DFT results

hybrid DFT (HSE06) predicts that a Ti2Ni2CuAl5(100) slab (P4/mbm, tetragonal) (film thickness 8.7 Å) has a density of electronic states g(E) within roughly 0.2 eV on either side of the Fermi level of 0.424 states/eV per atom. hybrid DFT (HSE06) gives an YZnSn2(100) slab (P4/nmm, tetragonal) (film thickness 4.3 Å) a density of electronic states g(E) within roughly 0.2 eV on either side of the Fermi level of 0.628 states/eV per atom. MS1 predicts that a sheet of Co2NiTe6 (P-31m) (1 layer) (remark: doubtful: the k-mesh, or the interpolation on it, may be too coarse) has a density of electronic states g(E) within roughly 0.2 eV on either side of the Fermi level of 0.333 states/eV per atom. SCAN+rVV10 gives a slab cut parallel to the (100) plane of Pd4Au4Ag (~8 Å thick, indexed on the ordered crystal's axes) a density of electronic states g(E) within roughly 0.2 eV on either side of the Fermi level of 0.847 states/eV per atom. HSE12s gives a TaPt(110) slab (P4/nmm, tetragonal) (film thickness 11.8 Å) a density of electronic states g(E) within roughly 0.2 eV on either side of the Fermi level of 0.501 states/eV per atom. DFT-LDA predicts that the (100) surface of TaNb2Ru5 (Pbam) (8.1 Å film) has a density of electronic states g(E) within roughly 0.2 eV on either side of the Fermi level of 0.880 states/eV per atom. HSE03 gives Cr2AgS4 (C2/m, monoclinic) a density of electronic states g(E) within roughly 0.2 eV on either side of the Fermi level of 0.307 states/eV per atom, a spin polarisation in the vicinity of the Fermi level of 51.29 % and a largest atomic spin magnetic moment of 2.918 μB. DFT (PBEsol) predicts that a TaCo6Si6(10-11) slab (P6/mmm, hexagonal) (film thickness 3.6 Å) has a density of electronic states g(E) within roughly 0.2 eV on either side of the Fermi level of 1.168 states/eV per atom. hybrid DFT (HSE06) predicts that an ordered W0.5Mo0.5Al(110) slab (P4mm, tetragonal) (film thickness 11.4 Å) has a density of electronic states g(E) within roughly 0.2 eV on either side of the Fermi level of 0.342 states/eV per atom. hybrid DFT (HSE06) gives a HfPd2In(110) slab (P4/mmm, tetragonal) (film thickness 7.1 Å) a density of electronic states g(E) within roughly 0.2 eV on either side of the Fermi level of 0.492 states/eV per atom. BLYP gives the (11-20) surface of V2GaC (R-3m) (4.4 Å film) a density of electronic states g(E) within roughly 0.2 eV on either side of the Fermi level of 0.518 states/eV per atom. DFT (PBEsol) predicts that an Y2Fe3Al(10-10) slab (P63/mmc, hexagonal) (film thickness 13.4 Å) has a density of electronic states g(E) within roughly 0.2 eV on either side of the Fermi level of 1.023 states/eV per atom, a spin polarisation in the vicinity of the Fermi level of -28.75 % and a largest atomic spin magnetic moment of 2.106 μB. DFT (r2SCAN) predicts that a TaNiSi(10-10) slab (P-62m, hexagonal) (film thickness 15.9 Å) has a density of electronic states g(E) within roughly 0.2 eV on either side of the Fermi level of 0.680 states/eV per atom. hybrid DFT (HSE06) predicts that Nb5Mo (P4/mmm, tetragonal) has a density of electronic states g(E) within roughly 0.2 eV on either side of the Fermi level of 0.982 states/eV per atom. hybrid DFT (HSE06) predicts that a BaGdO2(11-20) slab (R-3m, rhombohedral) (film thickness 3.5 Å) has a density of electronic states g(E) within roughly 0.2 eV on either side of the Fermi level of 0.227 states/eV per atom, a spin polarisation in the vicinity of the Fermi level of 62.27 % and a largest atomic spin magnetic moment of 6.950 μB. DFT-LDA predicts that the (010) surface of Ag3Zn3Ga2 (C2/m) (5.1 Å film) has a density of electronic states g(E) within roughly 0.2 eV on either side of the Fermi level of 0.313 states/eV per atom. DFT (PBEsol) gives Cr5Mn (C2/m, monoclinic) a density of electronic states g(E) within roughly 0.2 eV on either side of the Fermi level of 0.988 states/eV per atom, a Voigt–Reuss–Hill shear modulus of 132.6 GPa, a Young's modulus E in the Hill approximation of 344.7 GPa, a Poisson's ratio ν_H in the Hill approximation of 0.300, a longitudinal sound speed in the polycrystalline material of 7.658 km s⁻¹ and a transverse wave speed c_T in a polycrystalline solid of 4.093 km s⁻¹. DFT (r2SCAN) predicts that a slab cut parallel to the (101) plane of LaPdBi2 (thickness ≈ 8 Å, indices referred to the ordered cell, Pb substituted for the outermost Bi) has a density of electronic states g(E) within roughly 0.2 eV on either side of the Fermi level of 0.398 states/eV per atom. vdW-DF3-opt2 gives Sc2Ru3Al (Cmmm, orthorhombic) a density of electronic states g(E) within roughly 0.2 eV on either side of the Fermi level of 0.840 states/eV per atom. DFT (r2SCAN) predicts that LiTiTe2 (P-3m1, trigonal) has a density of electronic states g(E) within roughly 0.2 eV on either side of the Fermi level of 0.470 states/eV per atom, a mean Fermi velocity ⟨v_F⟩ of 1.576 10⁵ m/s, a spin polarisation in the vicinity of the Fermi level of 97.86 % and a largest atomic spin magnetic moment of 0.995 μB. DFT (PBEsol) predicts that a CaCoSb2(100) slab (P4/nmm, tetragonal) (film thickness 8.5 Å) has a density of electronic states g(E) within roughly 0.2 eV on either side of the Fermi level of 0.459 states/eV per atom and a largest atomic spin magnetic moment of 0.000 μB. hybrid DFT (HSE06) gives an Y8Zn2In(110) slab (C2/m, monoclinic) (film thickness 14.4 Å) a density of electronic states g(E) within roughly 0.2 eV on either side of the Fermi level of 0.785 states/eV per atom. DFT-LDA gives a (100) film of LaPdAuGe2 (about 9 Å thick (on the ordered crystal's own axes)) a density of electronic states g(E) within roughly 0.2 eV on either side of the Fermi level of 0.646 states/eV per atom. DFT (r2SCAN) gives a Th2Pd2In(100) slab (P4/mbm, tetragonal) (film thickness 3.9 Å) a density of electronic states g(E) within roughly 0.2 eV on either side of the Fermi level of 1.161 states/eV per atom. vdW-DF-cx predicts that a slab cut parallel to the (100) plane of MgLa2Ga2 (thickness ≈ 8 Å, indices referred to the ordered cell, Si substituted for the outermost Ga) has a density of electronic states g(E) within roughly 0.2 eV on either side of the Fermi level of 0.806 states/eV per atom. DFT (PBEsol) gives a Mg2YPd4Al(11-20) slab (R-3m, rhombohedral) (film thickness 4.5 Å) a density of electronic states g(E) within roughly 0.2 eV on either side of the Fermi level of 0.586 states/eV per atom. r2SCAN+SOC predicts that a L12 YPd3(111) slab (Pm-3m, cubic) (film thickness 7.0 Å) has a density of electronic states g(E) within roughly 0.2 eV on either side of the Fermi level of 0.375 states/eV per atom. DFT (PBEsol) predicts that the (11-20) surface of K2PdNiH6 (P-3m1) (11.2 Å film) has a density of electronic states g(E) within roughly 0.2 eV on either side of the Fermi level of 0.094 states/eV per atom. DFT (PBEsol) predicts that an IrCoGa2(110) slab (P4/mmm, tetragonal) (film thickness 6.3 Å) has a density of electronic states g(E) within roughly 0.2 eV on either side of the Fermi level of 0.743 states/eV per atom, a spin polarisation in the vicinity of the Fermi level of -22.91 % and a largest atomic spin magnetic moment of 0.445 μB. DFT (r2SCAN) predicts that the (010) surface of Sn5BiSe6 (C2/m) (6.2 Å film) (remark: doubtful) has a density of electronic states g(E) within roughly 0.2 eV on either side of the Fermi level of 0.249 states/eV per atom. DFT (PBEsol) gives an AgZn4(110) slab (C2/m, monoclinic) (film thickness 10.5 Å) a density of electronic states g(E) within roughly 0.2 eV on either side of the Fermi level of 0.302 states/eV per atom. DFT (PBEsol) gives an Ir8Pt(100) slab (I4/mmm, tetragonal) (film thickness 8.1 Å) a density of electronic states g(E) within roughly 0.2 eV on either side of the Fermi level of 1.220 states/eV per atom.